Calculated properties

[r2SCAN] Ni2Si (Pnma), O trapped at a vacancy of Si, O next to 1 Si and 4 Ni: shortest O-Si distance = 1.70 Å, shortest O-Ni distance = 1.96 Å, distance of O from the nearest ideal Si site (an occupied one) = 1.54 Å, distance of O from the nearest vacated Si site = 1.7 Å
[r2SCAN] RhSi (Pnma), interstitial O (O_i) diffusion, highest saddle point on the [010] migration path, O adjacent to 2 Si: shortest O-Si distance = 1.66 Å, distance of O from the nearest ideal Si site = 1.25 Å, length of O's hop = 1.59 Å
[r2SCAN] IrSi (Pnma), interstitial O (O_i) diffusion, highest TS for 3D diffusion, O coordination: 1 Si + 1 Ir, off-lattice host Si: shortest O-Si distance = 1.59 Å, shortest O-Ir distance = 2.01 Å, distance of O from the nearest ideal Si site (a vacated one) = 0.86 Å, length of O's hop = 1.38 Å
[r2SCAN] (131) twin boundary containing interstitial O atoms in TiSi2 (Strukturbericht C54), 1.37 solutes/nm², a < b < c setting: shortest O-Si distance = 1.77 Å, shortest O-Ti distance = 2.06 Å, Bader charge of the O solute = -1.69 e, expansion normal to the boundary, relative to the clean one = 0.09 Å
[r2SCAN] interstitial O at the Σ11 (113)[1-10] symmetric tilt grain boundary in fluorite CoSi2, 2.13 solute atoms per nm²: shortest O-Si distance = 1.70 Å, shortest O-Co distance = 1.94 Å, expansion normal to the boundary, relative to the clean one = 0.17 Å
[r2SCAN] interstitial O at the asymmetric 104° grain boundary (2 -3 5)/(-1 0 -1) in MnP-type NiSi, site ranked 141 of 156 from the most stable by a learned potential, 0.79 solute atoms per nm² (remark: may depend on the cell's size): shortest O-Si distance = 1.72 Å, Bader charge of the O solute = -1.58 e, Voronoi volume of the O solute = 10.5 Å³
[r2SCAN] Ni3Si (Pm-3m), O trapped at a vacancy of Ni, O with 1 Si and 2 Ni neighbors: shortest O-Si distance = 1.68 Å, shortest O-Ni distance = 1.93 Å, distance of O from the nearest ideal Ni site (a vacated one) = 1.06 Å